First-principles data

An ordered monolayer of the carboxylic acid C12H22O2 (R-COOH → RCOO* + ½ H2, R = undec-10-enyl) on Ir(111) (clean surface) was studied in r²SCAN+rVV10 on rev-vdW-DF2 geometries (remark: not checked against measurements; a thicker slab probably binds a little more strongly; a small difference, which magnifies errors), where its reaction energy per added molecule (on going from 3.93 to 4.49 per nm², negative if favourable) equals -2.2 eV and its reaction energy per added molecule (on going from 4.49 to 5.24 per nm², negative if favourable) equals -1.4 eV. An ordered monolayer of C6H6O (R-OH → RO* + ½ H2, R = phenyl) on Ag(111) (clean surface) was studied in r²SCAN+rVV10 on rev-vdW-DF2 geometries (remark: not checked against measurements; a small difference, which magnifies errors), where its reaction energy per added molecule (on going from 3.47 to 3.97 per nm², negative if favourable) equals -0.5 eV and its reaction energy per added molecule (on going from 3.97 to 4.63 per nm², negative if favourable) equals -0.4 eV. An ordered monolayer of the phosphonic acid C4H11O3P (R-PO(OH)2 → RPO3H* + H*, R = butyl, H* on a surface anion) on bare rutile SnO2(110) was studied in r²SCAN+rVV10 on rev-vdW-DF2 geometries (remark: not checked against measurements; sensitive to the slab's thickness; a small difference, which magnifies errors; at one density or more, a proton has passed between the heads, so the equation gives their average form; at one density or more, protons moved, so the layer isn't quite the equation's product), where its reaction energy per added molecule (on going from 2.33 to 3.11 per nm², negative if favourable) equals -2.2 eV. Within r²SCAN+rVV10 on rev-vdW-DF2 geometries, an ordered monolayer of the carboxylic acid C13H10O2 (R-COOH → RCOO* + ½ H2, R = biphenyl-4-yl) on Ta(110) (clean surface) (remark: not checked against measurements; a small difference, which magnifies errors; at one density or more, a carboxylate has bent over, and binds through its carbon too) is found to have a reaction energy per added molecule (on going from 3.72 to 4.35 per nm², negative if favourable) of -4.0 eV and a reaction energy per added molecule (on going from 4.35 to 5.21 per nm², negative if favourable) of -1.0 eV.